First-principles data

Compound  Symmetry  Case  Functional  Volume [A^3/atom]
orthorhombic Au3Ag  No. 25  at p = 3 GPa  DFT (r2SCAN)  17.1
cubic TiNbMoCu  No. 216  (001) in-plane biaxial strain of +1%  TM  15.5
triclinic Cd2Zn4Se4STe  No. 1  -  DFT (r2SCAN)  25.0
tetragonal MgPd2Cu  No. 123  -  HSE12s  14.5